First-principles data

When the Cl_O–V_O center in monoclinic zirconium dioxide (P2₁/c) (charge -1, on the O site with 3 Zr at 2.05 to 2.16 Å, atom: Cl with 5 Zr at 2.43 to 3.30 Å and 8 O at 2.71 to 3.08 Å, part of the defect) is calculated with PBEsol ΔSCF on r²SCAN geometries (remark: such values missed their lab check, which had only other elements), the core-level Cl 2p binding-energy shift (relative to Cl on O's site at charge +1) is -0.50 eV.
When the Cl_C–Mg_Si center in 4H-silicon carbide (4H polytype, charge -1, on the C site with 4 Si at 1.88 to 1.90 Å and the Si site with 4 C at 1.88 to 1.89 Å, atom: Cl with 3 Si at 2.20 to 2.60 Å and 1 Mg at 2.30 Å, part of the defect) is calculated with HSE06 ΔSCF on r²SCAN geometries (remark: such values missed their lab check, which had only other elements), the core-level Cl 2p binding-energy shift (relative to Cl on C's site at charge +3) is -2.11 eV.